DFT results

| Compound | Space group | Case | experiment | Method | Result |
|---|---|---|---|---|---|
| (0 0 1)-oriented NiSi surface | Pmmn | film 4.7 angstroms in thickness | NiSi (Pnma): work function = 4.84 eV (approximate value) | r2SCAN meta-GGA | WF 4.48 eV |
| Sr2CoH6 | Fm-3m | - | - | DFT (PBEsol) | mean density of states in a window of roughly ±0.4 eV centred on EF 0.189 states/eV per atom |
| (1 1 0)-oriented cubic TiH2 surface | - | film 14.1 angstroms in thickness | - | DFT-LDA | WF 3.53 eV |
| MgCdZn3S5 | R3m | - | - | DFT (PBEsol) | bulk modulus B0 69 GPa |